DFT results

brannerite-type magnesium metavanadate
functional: DFT-r2SCAN
net spin moment: 0.00 μB/atom

CsRuF3 [P4/mmm]
functional: DFT-HSE06
net spin moment: 0.00 μB/atom